Calculated properties

| Compound | Case | Method | Remark | Activation energy with respect to the adsorbed reactant [eV] | Transition-state energy relative to the separated reactants [eV] | Eb,rev referenced to the adsorbed products [eV] | Overall activation energy, largest rise from any state to a later one, with desorption included [eV] |
|---|---|---|---|---|---|---|---|
| OH-covered a-InGaZnO₄ with 6.9 OH nm⁻² | reaction O-H* + ZnEt2 → O-ZnEt* + C2H6 (first ligand exchange), 1.16 nm² cell | r2SCAN+rVV10 | this method missed its lab check on barriers; one patch of a glass that a learned potential made | 0.55 | -0.76 | 1.12 | 0.55 |